rev-vdW-DF2 run on reaction Rh(acac)(cod)* → Rh(cod)* + acac* on Rh(111) precovered with 7.6 O per nm², 1.57 nm² cell, acac: acetylacetonate, cod: 1,5-cyclooctadiene (remark: the layer has a lower arrangement that the search missed; the layer rearranges into a higher form than its reference, and a lower one may exist; the search may have missed a lower arrangement of the layer) finished: TS Rh···O distance (bond cleavage) = 2.29 Å, magnitude of the TS imaginary frequency with the slab atoms held fixed = 52 cm-1, total net Bader charge of the adsorbed species in the TS geometry = 0.30 e, zero-point energy correction to the forward activation energy = -0.04 eV